compound & symmetry & system & functional & remark & result \\
\hline
SrSnSe3 & Pm-3m & - & PBEsol & - & density of states within about 0.2 eV of the Fermi level 0.492 states/eV per atom \\
Co8Pt & I4/mmm & on the lattice of Co8Ni & MACE-MPA-0 (machine-learned potential) & - & elastic constant C44 180.8 GPa; Poisson's ratio (Hill average) 0.305; longitudinal speed of sound in a polycrystal 6.582 km/s; transverse speed of sound in a polycrystal 3.485 km/s; elastic Debye temperature 522.7 K \\
rutile tantalum(IV) oxide & - & +1.5% [100] uniaxial strain & LAK & - & density of states within about 0.2 eV of the Fermi level 0.341 states/eV per atom \\
praseodymium oxysulphide & P-3m1 & - & r2SCAN+D4 & - & largest spin moment on one atom 1.846 μB \\
W3S5Se & P3m1 & - & DD-r2SCANH & - & theoretical band gap 1.30 eV \\
Cs2MgH4 & I4/mmm & - & MACE-MPA-0 (machine-learned potential) & - & shear modulus (Hill average) 11.16 GPa; Young's modulus (Hill average) 28.42 GPa; elastic constant C11 36.88 GPa; elastic constant C12 12.50 GPa; elastic constant C13 10.98 GPa; elastic constant C33 45.67 GPa \\
H4PbNCl3 & R3 & - & rev-vdW-DF2 & - & volume 19.4 Å³/atom \\
Hf6SiAs2 & P3 & - & MACE-MPA-0 (machine-learned potential) & - & bulk modulus 154 GPa \\
SrCaAgN & Cmcm & - & SevenNet-l3i5 (machine-learned potential) & - & formation energy -0.59 eV/atom \\
NaCuMnTeSe & P3m1 & - & SOGGA & - & theoretical band gap 0.00 eV \\
CdN3 & P21/c & - & HSE06+D3 & - & theoretical smallest direct gap 2.400 eV \\
GaMnIr2 & P4/mmm & - & r2SCAN & - & bulk modulus 239 GPa \\
tetragonal PbTiO3 & P4mm & - & r2SCAN & - & hole mass (harmonic mean over directions) 0.540 m_e \\
K4AuI2Cl & P-1 & - & r2SCAN & doubtful & hole mass (harmonic mean over directions) 2.100 m_e \\
Ga2SnGeO7 & Cm & - & MACE-MPA-0 (machine-learned potential) & - & volume 12.6 Å³/atom \\
RuIrAg3Al5 & Cm & - & SevenNet-0 (machine-learned potential) & - & formation energy -0.37 eV/atom \\